Calculations on the (001) face of Mg6Ge2Si in Immm, No. 71 (Mg2Ge termination above Mg2Si, from the bulk band edges) with r2SCAN yield an electron affinity of 3.59 eV.

With r2SCAN with HSE06 band edges, we obtain for a F vacancy in RbZnBe3F9 in P-6c2, No. 188 (12l Wyckoff site, x = 0.08, y = 0.42, z = 0.12) a trap level Et − Ev (+/0) of 6.32 eV, a trap depth Ec − Et (+/0) of 2.49 eV, a trap level Et − Ev (0/-) of 6.48 eV and a trap depth Ec − Et (0/-) of 2.32 eV.